Computed values

With scalar-relativistic MP2, we obtain for an isolated pair of neutral Sr and Mo atoms (lowest electronic state found, classical scattering by the repulsive part of the potential, by centre-of-mass energy) (remark: not checked against measurements; less sure, as one determinant describes the pair poorly) a diffusion cross section at 100 eV of 4.78 Å², a diffusion cross section at 300 eV of 3.06 Å², a diffusion cross section at 1000 eV of 1.67 Å² and a diffusion cross section at 3000 eV of 0.866 Å². Calculations on the He + Te system (two neutral atoms in free space) (lowest-lying state found, classical elastic scattering, repulsive part of the interaction, vs. relative kinetic energy) with scalar-relativistic LDA (remark: not checked against measurements) yield a diffusion cross section at 100 eV of 1.80 Å², a diffusion cross section at 300 eV of 0.912 Å², a diffusion cross section at 1000 eV of 0.368 Å² and a diffusion cross section at 3000 eV of 0.137 Å². With scalar-relativistic r²SCAN, we obtain for an isolated pair of neutral B and Pb atoms (lowest electronic state found, classical scattering by the repulsive part of the potential, by centre-of-mass energy) (remark: not checked against measurements) a diffusion cross section at 100 eV of 2.89 Å², a diffusion cross section at 300 eV of 1.66 Å², a diffusion cross section at 1000 eV of 0.801 Å² and a diffusion cross section at 3000 eV of 0.360 Å². With scalar-relativistic r²SCAN, we obtain for the Na + Br system (two neutral atoms in free space) (lowest-lying state found, classical elastic scattering, repulsive part of the interaction, vs. relative kinetic energy) (remark: not checked against measurements) a diffusion cross section at 100 eV of 3.09 Å², a diffusion cross section at 300 eV of 1.78 Å², a diffusion cross section at 1000 eV of 0.881 Å² and a diffusion cross section at 3000 eV of 0.399 Å². With scalar-relativistic PBE0, we obtain for an isolated pair of neutral N and Ir atoms (lowest electronic state found, classical scattering by the repulsive part of the potential, by centre-of-mass energy) (remark: not checked against measurements) a diffusion cross section at 100 eV of 2.61 Å², a diffusion cross section at 300 eV of 1.67 Å², a diffusion cross section at 1000 eV of 0.882 Å² and a diffusion cross section at 3000 eV of 0.422 Å². Calculations on a free pair of neutral rhodium atoms (lowest-lying state found, classical elastic scattering, repulsive part of the interaction, vs. relative kinetic energy) with scalar-relativistic PBE0 (remark: not checked against measurements) yield a diffusion cross section at 100 eV of 4.56 Å², a diffusion cross section at 300 eV of 3.04 Å², a diffusion cross section at 1000 eV of 1.80 Å² and a diffusion cross section at 3000 eV of 0.992 Å². With scalar-relativistic ωB97M-V, we obtain for the Sc + I system (two neutral atoms in free space) (lowest-lying state found, classical elastic scattering, repulsive part of the interaction, vs. relative kinetic energy) (remark: not checked against measurements) a diffusion cross section at 100 eV of 5.01 Å², a diffusion cross section at 300 eV of 2.97 Å², a diffusion cross section at 1000 eV of 1.48 Å² and a diffusion cross section at 3000 eV of 0.743 Å². With scalar-relativistic MP2, we obtain for an isolated pair of neutral Kr and Hf atoms (lowest electronic state found, classical scattering by the repulsive part of the potential, by centre-of-mass energy) (remark: not checked against measurements) a diffusion cross section at 100 eV of 5.09 Å², a diffusion cross section at 300 eV of 3.18 Å² and a diffusion cross section at 1000 eV of 1.76 Å². With scalar-relativistic Hartree-Fock, we obtain for the N + In system (two neutral atoms in free space) (lowest-lying state found, classical elastic scattering, repulsive part of the interaction, vs. relative kinetic energy) (remark: not checked against measurements) a diffusion cross section at 100 eV of 2.87 Å², a diffusion cross section at 300 eV of 1.64 Å², a diffusion cross section at 1000 eV of 0.813 Å² and a diffusion cross section at 3000 eV of 0.363 Å². Calculations on the P + Os system (two neutral atoms in free space) (lowest-lying state found, classical elastic scattering, repulsive part of the interaction, vs. relative kinetic energy) with scalar-relativistic Hartree-Fock (remark: not checked against measurements) yield a diffusion cross section at 100 eV of 4.01 Å², a diffusion cross section at 300 eV of 2.50 Å², a diffusion cross section at 1000 eV of 1.32 Å² and a diffusion cross section at 3000 eV of 0.674 Å². Calculations on the Na + Si system (two neutral atoms in free space) (lowest-lying state found, classical elastic scattering, repulsive part of the interaction, vs. relative kinetic energy) with scalar-relativistic PBE0 (remark: not checked against measurements) yield a diffusion cross section at 100 eV of 2.35 Å², a diffusion cross section at 300 eV of 1.33 Å², a diffusion cross section at 1000 eV of 0.560 Å² and a diffusion cross section at 3000 eV of 0.222 Å². Calculations on the He + Ti system (two neutral atoms in free space) (lowest-lying state found, classical elastic scattering, repulsive part of the interaction, vs. relative kinetic energy) with scalar-relativistic ωB97M-V (remark: not checked against measurements) yield a diffusion cross section at 100 eV of 1.24 Å², a diffusion cross section at 300 eV of 0.575 Å², a diffusion cross section at 1000 eV of 0.215 Å² and a diffusion cross section at 3000 eV of 0.0674 Å². Calculations on the Si + Sb system (two neutral atoms in free space) (lowest-lying state found, classical elastic scattering, repulsive part of the interaction, vs. relative kinetic energy) with scalar-relativistic PBE0 (remark: not checked against measurements) yield a diffusion cross section at 100 eV of 4.01 Å², a diffusion cross section at 300 eV of 2.40 Å² and a diffusion cross section at 1000 eV of 1.24 Å². Calculations on an isolated pair of neutral Xe and Au atoms (lowest electronic state found, classical scattering by the repulsive part of the potential, by centre-of-mass energy) with scalar-relativistic PBE0 (remark: not checked against measurements) yield a diffusion cross section at 100 eV of 5.89 Å², a diffusion cross section at 300 eV of 3.92 Å², a diffusion cross section at 1000 eV of 2.30 Å² and a diffusion cross section at 3000 eV of 1.28 Å². With scalar-relativistic Hartree-Fock, we obtain for the Ne + Se system (two neutral atoms in free space) (lowest-lying state found, classical elastic scattering, repulsive part of the interaction, vs. relative kinetic energy) (remark: not checked against measurements) a diffusion cross section at 100 eV of 2.77 Å², a diffusion cross section at 300 eV of 1.68 Å², a diffusion cross section at 1000 eV of 0.811 Å² and a diffusion cross section at 3000 eV of 0.366 Å². With scalar-relativistic PBE0, we obtain for the Xe + Bi system (two neutral atoms in free space) (lowest-lying state found, classical elastic scattering, repulsive part of the interaction, vs. relative kinetic energy) (remark: not checked against measurements) a diffusion cross section at 100 eV of 6.64 Å², a diffusion cross section at 300 eV of 4.20 Å², a diffusion cross section at 1000 eV of 2.41 Å² and a diffusion cross section at 3000 eV of 1.33 Å². With scalar-relativistic LDA, we obtain for the V + Co system (two neutral atoms in free space) (lowest-lying state found, classical elastic scattering, repulsive part of the interaction, vs. relative kinetic energy) (remark: not checked against measurements) a diffusion cross section at 100 eV of 2.83 Å², a diffusion cross section at 300 eV of 1.80 Å², a diffusion cross section at 1000 eV of 0.996 Å² and a diffusion cross section at 3000 eV of 0.518 Å². Calculations on the Si + Cl system (two neutral atoms in free space) (lowest-lying state found, classical elastic scattering, repulsive part of the interaction, vs. relative kinetic energy) with scalar-relativistic PBE0 (remark: not checked against measurements) yield a diffusion cross section at 100 eV of 3.16 Å², a diffusion cross section at 300 eV of 1.67 Å², a diffusion cross section at 1000 eV of 0.744 Å² and a diffusion cross section at 3000 eV of 0.310 Å². With scalar-relativistic ωB97M-V, we obtain for the Si + Tl system (two neutral atoms in free space) (lowest-lying state found, classical elastic scattering, repulsive part of the interaction, vs. relative kinetic energy) (remark: not checked against measurements) a diffusion cross section at 100 eV of 4.17 Å², a diffusion cross section at 300 eV of 2.59 Å², a diffusion cross section at 1000 eV of 1.37 Å² and a diffusion cross section at 3000 eV of 0.688 Å². Calculations on the K + Ba system (two neutral atoms in free space) (lowest-lying state found, classical elastic scattering, repulsive part of the interaction, vs. relative kinetic energy) with scalar-relativistic r²SCAN (remark: not checked against measurements) yield a diffusion cross section at 100 eV of 5.19 Å², a diffusion cross section at 300 eV of 3.00 Å², a diffusion cross section at 1000 eV of 1.46 Å² and a diffusion cross section at 3000 eV of 0.722 Å². With scalar-relativistic r²SCAN, we obtain for the Be + Cs system (two neutral atoms in free space) (lowest-lying state found, classical elastic scattering, repulsive part of the interaction, vs. relative kinetic energy) (remark: not checked against measurements) a diffusion cross section at 100 eV of 2.92 Å², a diffusion cross section at 300 eV of 1.49 Å², a diffusion cross section at 1000 eV of 0.645 Å² and a diffusion cross section at 3000 eV of 0.261 Å². Calculations on an isolated pair of neutral Ni and Mo atoms (lowest electronic state found, classical scattering by the repulsive part of the potential, by centre-of-mass energy) with scalar-relativistic PBE0 (remark: not checked against measurements) yield a diffusion cross section at 100 eV of 3.70 Å², a diffusion cross section at 300 eV of 2.38 Å², a diffusion cross section at 1000 eV of 1.37 Å² and a diffusion cross section at 3000 eV of 0.736 Å². Calculations on an isolated pair of neutral V and Ta atoms (lowest electronic state found, classical scattering by the repulsive part of the potential, by centre-of-mass energy) with scalar-relativistic r²SCAN (remark: not checked against measurements) yield a diffusion cross section at 100 eV of 3.83 Å², a diffusion cross section at 300 eV of 2.54 Å², a diffusion cross section at 1000 eV of 1.48 Å² and a diffusion cross section at 3000 eV of 0.801 Å². Calculations on an isolated pair of neutral La atoms (lowest electronic state found, classical scattering by the repulsive part of the potential, by centre-of-mass energy) with scalar-relativistic PBE0 (remark: not checked against measurements) yield a diffusion cross section at 100 eV of 6.43 Å², a diffusion cross section at 300 eV of 4.00 Å², a diffusion cross section at 1000 eV of 2.15 Å² and a diffusion cross section at 3000 eV of 1.15 Å². Calculations on the Al + Pb system (two neutral atoms in free space) (lowest-lying state found, classical elastic scattering, repulsive part of the interaction, vs. relative kinetic energy) with scalar-relativistic r²SCAN (remark: not checked against measurements) yield a diffusion cross section at 100 eV of 4.18 Å², a diffusion cross section at 300 eV of 2.57 Å², a diffusion cross section at 1000 eV of 1.34 Å² and a diffusion cross section at 3000 eV of 0.668 Å². With scalar-relativistic ωB97M-V, we obtain for an isolated pair of neutral Cr and Hf atoms (lowest electronic state found, classical scattering by the repulsive part of the potential, by centre-of-mass energy) (remark: not checked against measurements) a diffusion cross section at 100 eV of 3.83 Å², a diffusion cross section at 300 eV of 2.52 Å², a diffusion cross section at 1000 eV of 1.48 Å² and a diffusion cross section at 3000 eV of 0.807 Å². Calculations on an isolated pair of neutral F and Cr atoms (lowest electronic state found, classical scattering by the repulsive part of the potential, by centre-of-mass energy) with scalar-relativistic r²SCAN (remark: not checked against measurements) yield a diffusion cross section at 100 eV of 2.18 Å², a diffusion cross section at 300 eV of 1.24 Å², a diffusion cross section at 1000 eV of 0.618 Å² and a diffusion cross section at 3000 eV of 0.266 Å². Calculations on the F + Mn system (two neutral atoms in free space) (lowest-lying state found, classical elastic scattering, repulsive part of the interaction, vs. relative kinetic energy) with scalar-relativistic Hartree-Fock (remark: not checked against measurements) yield a diffusion cross section at 100 eV of 2.29 Å², a diffusion cross section at 300 eV of 1.25 Å², a diffusion cross section at 1000 eV of 0.621 Å² and a diffusion cross section at 3000 eV of 0.272 Å². Calculations on the Mn + Ru system (two neutral atoms in free space) (lowest-lying state found, classical elastic scattering, repulsive part of the interaction, vs. relative kinetic energy) with scalar-relativistic LDA (remark: not checked against measurements) yield a diffusion cross section at 100 eV of 3.53 Å², a diffusion cross section at 300 eV of 2.33 Å², a diffusion cross section at 1000 eV of 1.35 Å² and a diffusion cross section at 3000 eV of 0.717 Å². Calculations on the S + Rb system (two neutral atoms in free space) (lowest-lying state found, classical elastic scattering, repulsive part of the interaction, vs. relative kinetic energy) with scalar-relativistic PBE0 (remark: not checked against measurements) yield a diffusion cross section at 100 eV of 4.05 Å², a diffusion cross section at 300 eV of 2.37 Å², a diffusion cross section at 1000 eV of 1.13 Å² and a diffusion cross section at 3000 eV of 0.533 Å². Calculations on the Br + In system (two neutral atoms in free space) (lowest-lying state found, classical elastic scattering, repulsive part of the interaction, vs. relative kinetic energy) with scalar-relativistic LDA (remark: not checked against measurements) yield a diffusion cross section at 100 eV of 4.77 Å², a diffusion cross section at 300 eV of 3.05 Å², a diffusion cross section at 1000 eV of 1.72 Å² and a diffusion cross section at 3000 eV of 0.898 Å². With scalar-relativistic CCSD(T), we obtain for the Cl + Ag system (two neutral atoms in free space) (lowest-lying state found, classical elastic scattering, repulsive part of the interaction, vs. relative kinetic energy) (remark: not checked against measurements) a diffusion cross section at 100 eV of 3.83 Å², a diffusion cross section at 300 eV of 2.39 Å², a diffusion cross section at 1000 eV of 1.29 Å² and a diffusion cross section at 3000 eV of 0.627 Å².